{"formula": "orthorhombic SrAs", "sg": "Immm, orthorhombic", "case": "neutral native arsenic interstitial, 32-atom cell, Sr-rich", "xc": "mBEEF", "E_form [eV]": 2.66}
{"formula": "trigonal TaNb4VC3", "sg": "P3m1, trigonal", "case": "neutral tantalum-on-vanadium antisite defect, 36-atom cell, from the pure elements", "xc": "r2SCAN+SOC", "remark": "doubtful: it includes the strain energy of another functional's geometry", "E_form [eV]": -0.40}
{"formula": "Sc2S3", "sg": "C2/c", "case": "neutral O interstitial, 30-atom cell, Sc-rich", "xc": "PBEsol", "E_form [eV]": -1.07}
{"formula": "tetragonal Pt6ZnSb", "sg": "P4/mmm, tetragonal", "case": "neutral platinum vacancy defect (next to 8 Pt and 4 Zn), 32-atom cell, from the pure elements", "xc": "r2SCAN", "E_form [eV]": 1.50}
{"formula": "trigonal CaAuAs", "sg": "P31m, trigonal", "case": "neutral calcium vacancy defect, 27-atom cell, from the pure elements", "xc": "MACE-MPA-0 (machine-learned potential)", "E_form [eV]": 2.90}
{"formula": "tetragonal Ca2Cu4ZnSi3", "sg": "P-4m2, tetragonal", "case": "neutral zinc-on-copper antisite defect (site 2 of 3), 30-atom cell, from the pure elements", "xc": "PET-OMAD-S (machine-learned potential)", "E_form [eV]": 0.06}
{"formula": "trigonal WMo2S5Te", "sg": "P3m1, trigonal", "case": "neutral sulfur vacancy defect (site 1 of 5), 36-atom cell, from the pure elements", "xc": "r2SCAN+rVV10", "E_form [eV]": 3.37}
{"formula": "tetragonal ordered Ba1.5Ca0.5Mg", "sg": "P4/mmm, tetragonal", "case": "neutral magnesium vacancy defect, 24-atom cell, from the pure elements", "xc": "MACE-MPA-0 (machine-learned potential)", "E_form [eV]": 0.45}
{"formula": "UPdSn", "sg": "P63/mmc", "case": "neutral Pd vacancy, 36-atom cell, from the pure elements", "xc": "LDA", "remark": "doubtful: it includes the strain energy of another functional's geometry", "E_form [eV]": 1.86}
{"formula": "triclinic BaMg9Al3", "sg": "P-1, triclinic", "case": "neutral aluminum vacancy defect (next to 2 Al and 8 Mg), 26-atom cell, from the pure elements", "xc": "r2SCAN", "remark": "doubtful", "E_form [eV]": 0.91}
{"formula": "Ag2GeTe3", "sg": "Cm", "case": "neutral Ag interstitial, 30-atom cell, from the pure elements", "xc": "HSE06", "remark": "doubtful: it includes the strain energy of another functional's geometry", "E_form [eV]": 0.38}
{"formula": "CaLa2Te3", "sg": "P-3m1", "case": "neutral La-on-Ca antisite, 24-atom cell, from the pure elements", "xc": "r2SCAN", "E_form [eV]": 0.20}
{"formula": "tetragonal CdSn4Te5", "sg": "I4/mmm, tetragonal", "case": "neutral cadmium-on-tellurium antisite defect (next to 4 Cd and 2 Sn), 50-atom cell, from the pure elements", "xc": "r2SCAN+SOC", "remark": "doubtful: it includes the strain energy of another functional's geometry", "E_form [eV]": 1.91}
{"formula": "rhombohedral ordered Cd0.625Zn0.375Se0.25Te0.75", "sg": "R3m, rhombohedral", "case": "neutral tellurium vacancy defect (site 1 of 6), 48-atom cell, from the pure elements", "xc": "HSE06", "remark": "doubtful: it includes the strain energy of another functional's geometry", "E_form [eV]": 2.48}
{"formula": "rhombohedral ordered Sc0.5Al0.5N", "sg": "R3m, rhombohedral", "case": "neutral nitrogen vacancy defect (next to 3 Al and 1 Sc), 32-atom cell, from the pure elements", "xc": "PBEsol", "E_form [eV]": 4.24}
{"formula": "tetragonal La2Pt3InGe4", "sg": "P-4m2, tetragonal", "case": "neutral germanium vacancy defect (site 3 of 3), 30-atom cell, from the pure elements", "xc": "r2SCAN", "E_form [eV]": 1.10}